First-principles data

BaMg2Bi2 (#164) by HSE06@PBE -> computed band gap 1.17 eV
trimagnesium diarsenide (#224), +1.6% equibiaxial strain in (001) by SCAN -> E(ε) − E(0) 3.959 meV per atom, mean in-plane stress σ_∥ (positive = tensile) 1.731 GPa
CoPtPd (#156) by PET-OMat-S (machine-learned potential) -> softest optical mode frequency at q = 0 (negative if unstable) 73.60 cm⁻¹
TaNbCN (#174) by r²SCAN -> electronic density of states near the Fermi level (within about 0.4 eV) 0.335 states/eV per atom
barium ferroniobate (#123), +2% equibiaxial strain in (001) by PET-OMat-S (machine-learned potential) -> volume 14.3 A^3/atom
Ag2PbSbI (#156) by HSE06@PBE -> computed min. direct gap 1.145 eV
GaAlNP (#156) by GGA-PBEsol (remark: doubtful) -> polycrystalline shear modulus in the Voigt-Reuss-Hill approximation 54.87 GPa, polycrystalline Young's modulus (Hill) 141.1 GPa, second-order elastic constant C11 170.4 GPa, second-order elastic constant C12 75.20 GPa, second-order elastic constant C13 60.52 GPa, second-order elastic constant C33 268.2 GPa
MnCoPtNi (#47) by DFT-LDA -> electronic density of states near the Fermi level (within about 0.2 eV) 1.402 states/eV per atom, avg. Fermi velocity v_F 2.255 10⁵ m/s, electron spin polarization in an energy window around E_F 13.31 %, largest local spin magnetic moment μ_spin 2.854 μB
rhombohedral lithium metaniobate (#161), -3% strain applied along the [1-100] axis by DFT-LDA (remark: doubtful) -> average electron effective mass 1.17 mₑ
NiAs-type MnSe (P63/mmc) by PBE0 -> computed band gap 2.50 eV [observed: MnSe (NaCl type, Fm-3m): band gap = 2.5 eV]
InBPSb (#25) by r²SCAN (remark: without LO-TO splitting) -> highest-frequency Γ mode without LO–TO splitting 755 cm⁻¹
hexagonal iron monotelluride (#194) by DFT-LDA -> electronic density of states near the Fermi level (within about 0.2 eV) 0.995 states/eV per atom, avg. Fermi velocity v_F 2.771 10⁵ m/s, electron spin polarization in an energy window around E_F -38.23 %, largest local spin magnetic moment μ_spin 2.034 μB [observed: FeTe (P4/nmm): ordered moment = 2.3 μB (for Fe, approximate)]